Computed values

Formula; Case; Theory; Remark; Result
amorphous In-Zn-O with In:Zn = 1:1; "In atom (bonded to 6 O; 3.24 Å from the defect) at interstitial H (charge -1; as H on metal; nearest metals Zn at 1.6 Å, Zn at 1.8 Å, In at 2.6 Å, In at 2.8 Å and Zn at 3.2 Å)"; r²SCAN; "such values missed their lab check, which had only other elements; a learned potential made the glass; usually not the lowest form at this charge; includes a lasting rearrangement of the glass"; "¹¹⁵In quadrupolar coupling constant C_Q 257 MHz; ηQ 0.88"
amorphous InGaZnO4; "In atom (bonded to 5 O; 2.33 Å from the defect) at an O vacancy (charge +2; the missing O was bonded to 2 In, 1 Ga and 1 Zn; nearest metals In at 2.3 Å, In at 2.3 Å, Zn at 2.5 Å, Ga at 2.9 Å and Ga at 3.2 Å)"; HSE06 on r2SCAN geometries; "such values missed their lab check, which had only other elements; a learned potential made the glass"; ¹¹⁵In quadrupolar coupling constant C_Q 97 MHz
amorphous In-Ga-O with In:Ga = 3:1; In atom (bonded to 6 O at 2.06 to 2.48 Å), quenched structure 4, no defects; r2SCAN with semicore states; "such values missed their lab check, which had only other elements; a learned potential made the glass"; ¹¹⁵In quadrupolar coupling constant C_Q -238 MHz
amorphous In-Zn oxide (In:Zn = 2:1); "In atom (bonded to 5 O; 3.12 Å from the defect) at interstitial H (charge -1; as a hydroxyl; nearest metals Zn at 2.6 Å, In at 2.7 Å, In at 2.8 Å, Zn at 2.9 Å and In at 3.1 Å)"; LAK on r2SCAN geometries; "such values missed their lab check, which had only other elements; a learned potential made the glass; it may ionize in a larger cell; metals trap two of the electrons, and in HSE06 such forms are almost never as stable as charge +1"; ¹¹⁵In quadrupolar coupling constant C_Q 204 MHz